rearranged amorphous SiO$_2$ with free OH groups after adsorption of 0.7 HF/nm², 1.45 nm² surface cell / r2SCAN+rVV10 (remark: a rebuilt layer, which a real surface needn't reach; one patch of a glass that a learned potential made) / back bonds broken per computational cell 1
titanium nitride [No. 225], Ti-site Ta (Ta$_{\mathrm{Ti}}$) / optB86b-vdW on r2SCAN geometries (remark: not checked against measurements) / heat of solution of tantalum (references: bulk Ta and bulk Ti) 1.55 eV
H$_3$O⁺-assisted hydrolysis of SiF$_3$–CH$_3$ (a cluster mimicking low-k organosilica) at the Si–C bond in water, 1 M etchant, 3 more waters treated explicitly, associative channel / ωB97M-V/C-PCM//B3LYP-D4 (remark: this method missed its lab check; probably too high, as the hydronium must stay beside the bond) / reactant-complex free energy at 25 °C, referenced to the free reactants 42.5 kJ/mol / Gibbs free energy of the first transition state (Si-O bond formation and H transfer) relative to the separated reactants at 25 °C 127.2 kJ/mol / Gibbs free energy of the first intermediate (adduct) relative to the separated reactants at 25 °C 103.0 kJ/mol / G$_{rel}$ of the second TS (H transfer and Si–O bond formation, 25 °C, zero at the isolated reactants) 145.9 kJ/mol / ΔG of the second intermediate vs. separated reactants (adduct, 25 °C) 115.4 kJ/mol / free energy of adduct intermediate IM3 with respect to the isolated reactants at 25 °C 79.3 kJ/mol
InF$_3$(01-12) surface, reaction InI3* → In vacancy + InI3(g) at a top In atom (originally bonded to 6 F), 1.17 nm² surface cell / HSE06-D3(BJ)//r2SCAN+rVV10 (remark: not checked against measurements; a state may be metastable) / energy required for desorption of the etch product 2.63 eV
equilibrium in water between reactants [MoOF$_4$(OH)]⁻ + HF and products [MoOF$_5$]⁻ + H$_2$O / ωB97M-V/SMD//B3LYP-D4 with no outer waters (remark: not checked against measurements, and ωB97M-V/SMD's mean absolute error on binding constants is 8.1 log units) / log K$_{eq}$ at 25 °C 2.5 / standard Gibbs free energy change for the reaction at 25 °C -14.0 kJ/mol
Au_Mo in free-standing monolayer 2H-MoS$_2$ / rev-vdW-DF2 (remark: a lower bound, as the guest's own compounds aren't counted; not checked against measurements) / E$_f$ (q = 0, Mo-rich, μ_Au = μ(fcc Au)) 6.92 eV / E$_f$ (q = 0, S-rich, μ_Au = μ(fcc Au)) 4.24 eV
amorphous In-Ga mixed oxide with a molar In-to-Ga ratio of 2:1, In atom (bonded to 5 O at 2.04 to 2.22 Å), defect-free quenched configuration #1 / DFT-r2SCAN (remark: such values missed their lab check, which had only other elements; a learned potential made the glass) / ¹¹⁵In C_Q 118 MHz / η (EFG) 0.88
the gas-phase reaction As(OtBu)3 → As(OH)(OtBu)2 + Me2C=CH2 / ωB97M(2)//PBE0-D3(BJ) (remark: not checked against measurements) / single-step enthalpy barrier at 298 K 219.8 kJ/mol
OH-terminated amorphous HfO$_2$ (6.7 OH nm⁻²), Cl atom (in Cl4MoO; bonded to Mo, and to Hf of the surface) of reacted MoOCl4 (split into Cl3MoO (on O) and Cl (on Hf)), at a coverage of 0.84/nm² / r2SCAN ΔSCF on r2SCAN+rVV10 geometries (remark: not checked against measurements; one small patch, and a learned potential made the glass; other products may be lower) / chemical shift ΔE$_b$ of the chlorine 2p3/2 binding energy relative to chlorine bonded to molybdenum in MoOCl$_4$ vapour -2.97 eV / initial-state contribution to the chlorine 2p3/2 chemical shift from chlorine bonded to molybdenum in MoOCl$_4$ vapour -2.39 eV / final-state contribution to the Cl 2p3/2 core-level shift relative to Cl bonded to Mo in gas-phase MoOCl$_4$ -0.58 eV
dipolar dissociation (DD) channel e⁻ + Al(CF3)Cl2 → [CF3]⁻ + [AlCl2]⁺ + e⁻ (gas phase) / r2SCAN-D4//ωB97X-D3(BJ) (remark: not checked against measurements) / E$_{th}$ (thermochemical, 0 K) 9.43 eV
amorphous In-Ga-Zn oxide (In:Ga:Zn = 2:1:2), O atom (bonded to 3 In; 3.28 Å from the defect) at an O vacancy holding two H (charge +2; as one H on metal and a hydroxyl; the missing O was bonded to 2 In, 1 Ga and 1 Zn; nearest metals Zn at 1.9 Å, In at 2.2 Å, Ga at 2.4 Å, In at 2.6 Å and Zn at 3.2 Å) / DFT-r2SCAN (remark: not checked against measurements; a learned potential made the glass; without the cell's charged background, about 0.2 eV higher per unit of positive charge; with the core hole its sign may differ) / initial-state O 1s core-level shift (CLS) from the mean O binding energy in the defect-free film -0.14 eV / initial-state ΔBE(O 1s) vs. the same atom without the defect 0.23 eV
gas-phase dissociative electron attachment e⁻ + ZrCp(NH2)3 → ZrCp(NH2)2 + NH2⁻ / ωB97M-V//ωB97X-D3(BJ) (remark: not checked against measurements) / E$_{th}$ (thermochemical, 0 K) 3.35 eV
amorphous InGaZnO4, Ga atom (bonded to 4 O; 3.05 Å from the defect) at an O vacancy holding one H (charge +1; as H on metal; the missing O was bonded to 1 In, 1 Ga and 1 Zn; nearest metals Ga at 2.0 Å, In at 2.3 Å, Zn at 2.5 Å, Ga at 2.8 Å and Ga at 3.2 Å) / DFT-r2SCAN (remark: not checked against measurements; a learned potential made the glass; without the cell's charged background, about 0.2 eV higher per unit of positive charge; with the core hole its sign may differ) / initial-state Ga 1s core-level shift (CLS) from the mean Ga binding energy in the defect-free film 0.17 eV / initial-state ΔBE(Ga 1s) vs. the same atom without the defect 0.13 eV
In_Mo in free-standing monolayer 2H-MoTe$_2$ / DFT-HSE06 (remark: the defect holds the carrier little better than the perfect sheet does; such values missed their lab check) / ε(2-/-) − E$_v$ 1.43 eV / E$_c$ − ε(2-/-) 0.14 eV / ε(-1/-2) vs. vacuum -3.78 eV
Mg substituting for In, with H added, near the a-HfO$_2$/a-In$_2$O$_3$ interface, at a depth of 3.0 Å in amorphous In$_2$O$_3$ from interface 1 / DFT-HSE06 (remark: one site in one model; includes a wider rearrangement of the stack; not checked against measurements) / E$_b$(H) at constant q = +1 (vs. free H atom, E$_b$ > 0 means bound) 4.28 eV
ZrO$_2$ (amorphous), one H2 molecule, closest guest–host pair H···O at 1.90 Å, in one cell's bottleneck, bounded by a ring of 4 Zr plus 4 O and centred 0.64 Å from the nearest atom of the glass without the guest / transition-state theory on r2SCAN+rVV10 (remark: not checked against measurements; a learned potential made the glass; bonds of the glass change; for the intact gas, which may also react with the glass; uncertain by an order of magnitude or more; a real film may be far more permeable) / common logarithm of that cell's permeation coefficient in mol/(m s Pa) for a dilute gas at 25 °C -47.4 / common logarithm of that cell's permeation coefficient in mol/(m s Pa) for a dilute gas at 200 °C -35.0 / common logarithm of that cell's permeation coefficient in mol/(m s Pa) for a dilute gas at 400 °C -28.7
bare W(110) slab, tricarbonyl(trimethylenemethane)ruthenium adsorbed on a full inhibitor layer of 3-hexyne (bound by hexyne → C6H9* + ½ H2; 3.4 per nm²), 1.48 nm² supercell / transition-state theory on r2SCAN+rVV10 (remark: not checked against measurements; with estimated vibrations) / log10 of the rate coefficient for molecular desorption in s⁻¹ at 150 °C 12.9
aluminum, Si–vacancy pair moving on the Al sublattice, path: the lowest for long-range travel / RPBE / barrier height for migration 0.53 eV
the reactant complex of the gas-phase reaction HN(CH3)2 + cyclo[OSiH2OSiH2OSiH2OSiH2] → CH3N(CH3)SiH2OSiH2OSiH2OSiH2OH, singlet; second reactant: a molecular model of a siloxane ring of four Si; surface modeled: silica / ωB97X-D3(BJ) / H–N distance (bond broken in the reaction) 1.02 Å / Mayer bond order of the H–N bond broken in the reaction 0.96 / Si–O distance (bond broken in the reaction) 1.66 Å / Mayer bond order of the Si–O bond broken in the reaction 1.00 / distance between the H and O atoms that become bonded in the reaction 2.59 Å / H-O MBO (bond formed on reaction) 0.00
aqueous-phase oxidative attack of H$_2$O$_2$ on the Ge–Ge bond of a GeH(OH)$_2$-GeH$_3$ cluster representing germanium, 3 extra explicit H2O, [etchant] = 1 M, multistep oxidation pathway / r2SCAN-D4/SMD//B3LYP-D4 (remark: this method missed its lab check; the change with temperature is unreliable; a lower path may exist; ωB97M-V's barriers for Ge and SiGe are far above those from measured etch rates) / log10 of the pseudo-first-order Eyring rate constant per bond in s⁻¹ at 80 °C and 1 mol/L etchant -2.4
antiparallel bilayer of MoSi2N4 in AbBcBbA CbBaBbC stacking, stacking order: bottom → top, anions: uppercase / DFT (LDA) (remark: not checked against measurements) / energy relative to AbBcBbA BaAcAaB stacking 38.86 meV per unit cell / vertical separation between the closest atomic planes of neighboring layers 3.176 Å / interlayer shear mode frequency in the rigid-layer approximation 6.8 1/cm / ω$_{LBM}$ (rigid layers) 23.7 1/cm
bare Mo(110) slab, reaction Si(OH)(OtBu)3 → Si(OtBu)3* + OH* (Si(OH)(OtBu)3 = tris(tert-butoxy)(hydroxy)silane), 1.12 nm² supercell / optB88-vdW//r2SCAN+rVV10 (remark: r2SCAN+rVV10 missed its lab check on barriers; crowded by its periodic images) / apparent activation energy relative to the separated reactants -1.72 eV
aqueous-phase scission of the zirconium–oxygen bond in Zr(OH)$_3$-OZr(OH)$_3$ (a molecular model for ZrO$_2$) by HCl, 3 extra explicit H2O, [preassociated etchant] = 1 M, via initial coordination of the entering group to the metal / LC-ωPBE-D3(BJ)/SMD//B3LYP-D4 (remark: this method missed its lab check; the change with temperature is unreliable; the metal has fewer neighbors than in many solids, so may react far more easily than its film; the metal may hold too few waters; ωB97M-V's barriers on metals are below measured ones; forms with a further bridge, which can be much lower, were left out) / log10 k (Eyring, per bond, k in s⁻¹, 80 °C, 1 M preassociated etchant) 5.6
gaseous RuO2H⁻, singlet, anion of: hydridodioxoruthenium / ωB97X-D3(BJ) / distance from central Ru to ligand O 1.677 Å / distance between Ru and H 1.625 Å / hydrogen–ruthenium–oxygen angle 109 ° / O–Ru–O interatomic angle 142 °